Calculated properties

[HSE] single H substituting for one O in amorphous In–Sn oxide of composition In:Sn = 5:1, averaged over sites (remark: a learned potential made the glass; not checked against measurements; in r2SCAN it would probably ionise first at some sites): minimum one-step migration barrier of H from a metal cation to a lattice oxygen, giving OH, in the +1 charge state = 1.18 eV
[HSE] an O vacancy holding one H in amorphous In2O3 (in cells of 150 atoms), mean over sites (remark: a learned potential made the glass; not checked against measurements; in r2SCAN it would probably ionise first at most sites): lowest single-jump barrier, M–H → M′–H, charge +1 = 1.36 eV
[DD-PBE0] substitutional fluorine impurity (F_O) in amorphous In-Ga-Zn-O of composition In:Ga:Zn = 2:1:3, averaged over sites (remark: a learned potential made the glass; not checked against measurements; a lower hop is often missed; one hop doesn't show how mobile it is): minimum F jump barrier, charge state +1 = 1.76 eV
[DD-PBE0] an O vacancy in amorphous In-Sn-Zn oxide (In:Sn:Zn = 4:1:1), mean over sites (remark: a learned potential made the glass; not checked against measurements; only 5 of 24 sites gave a value; in r2SCAN it would probably ionise first at most sites; a larger cell would probably lower r2SCAN's barrier at most sites): minimum activation energy for a single vacancy jump, charge state 0 = 1.86 eV
[r²SCAN] O at an interstitial site in amorphous Ga-Zn oxide (Ga:Zn = 5:1 at. ratio), averaged over sites (remark: a learned potential made the glass; not checked against measurements; it may sooner change its charge at most sites; a lower hop is often missed): lowest single-hop barrier (charge 0, the O-O bond passes to another pair of O) = 1.03 eV
[DD-PBE0] O_i in a-In-Ga-Zn-O (In:Ga:Zn = 1:3:6), averaged over sites (remark: a learned potential made the glass; not checked against measurements; it may sooner change its charge at most sites; a lower hop is often missed): lowest single-hop barrier (charge 0, the O-O bond passes to another pair of O) = 1.54 eV
[HISS] O at an interstitial site in amorphous In-Ga oxide (In:Ga = 2:1 at. ratio), averaged over sites (remark: a learned potential made the glass; not checked against measurements; it may sooner change its charge at most sites; a lower hop is often missed): lowest single-hop barrier (charge 0, the O-O bond passes to another pair of O) = 1.74 eV
[HISS] interstitial N2 in an amorphous In–Ga–Zn oxide with atomic ratio In:Ga:Zn = 2:1:1, averaged over sites bordering voids (remark: a learned potential made the glass; not checked against measurements; a lower hop is often missed; one hop doesn't show how mobile it is): lowest single-jump migration energy Em of N2 (charge 0) = 1.75 eV
[r²SCAN] interstitial N2 in an amorphous In–Ga–Zn oxide with atomic ratio In:Ga:Zn = 1:4:1, averaged over sites bordering voids (remark: a learned potential made the glass; not checked against measurements; a lower hop is often missed; one hop doesn't show how mobile it is; the sites that gave a value needn't be typical): lowest single-jump migration energy Em of N2 (charge 0) = 1.89 eV
[r²SCAN] F_O in a-InGaZnO4 (cooling rate 3 K/ps), averaged over sites (remark: a learned potential made the glass; not checked against measurements; a lower hop is often missed; one hop doesn't show how mobile it is): minimum F jump barrier, charge state +1 = 1.61 eV
[HSE06 (relaxed in HSE06)] F at an interstitial site in amorphous In-Zn oxide (In:Zn = 1:1 at. ratio), averaged over sites (remark: a learned potential made the glass; not checked against measurements; a lower hop is often missed; one hop doesn't show how mobile it is): minimum F jump barrier, charge state -1 = 0.97 eV
[DD-PBE0] O at an interstitial site in amorphous Ga-Zn oxide (Ga:Zn = 1:1 at. ratio), averaged over sites (remark: a learned potential made the glass; not checked against measurements; it may sooner change its charge at most sites; a lower hop is often missed): lowest single-hop barrier (charge 0, the O-O bond passes to another pair of O) = 1.53 eV
[HISS] H at an interstitial site in amorphous Ga-Sn oxide (Ga:Sn = 1:1 at. ratio), averaged over sites (remark: a learned potential made the glass; not checked against measurements; only 5 of 12 sites gave a value): minimum one-step migration barrier of H from a metal cation to a lattice oxygen, giving OH, in the -1 charge state = 0.86 eV
[HISS] an O vacancy in amorphous In-Hf-Zn oxide (In:Hf:Zn = 3:1:2), mean over sites (remark: a learned potential made the glass; not checked against measurements): minimum activation energy for a single vacancy jump, charge state +2 = 0.55 eV
[HSE] O_i in a-In-Ga-Zn-O (In:Ga:Zn = 1:1:4), averaged over sites (remark: a learned potential made the glass; not checked against measurements; it may sooner change its charge at most sites; a lower hop is often missed): lowest single-hop barrier (charge 0, the O-O bond passes to another pair of O) = 1.40 eV
[HSE] H at an interstitial site in amorphous Sn-Zn oxide (Sn:Zn = 1:2 at. ratio), mean of 5 sites, metal coordination of the hydroxyl O: 1 Sn + 1 Zn (remark: a learned potential made the glass; not checked against measurements): smallest single-jump barrier for the proton to move to another O, charge +1 = 0.76 eV